- polar Pca2₁ HfO2 containing Nd on 6.25% of cation sites together with compensating O-site vacancies on 1.56% of O sites, (111) film at 0% biaxial strain, one quasi-random Hf30Nd2O63 cell: PBEsol (remark: not checked against measurements) unit-cell parameter a 5.249 Å, cell parameter b 5.043 Å, c-axis lattice parameter 5.086 Å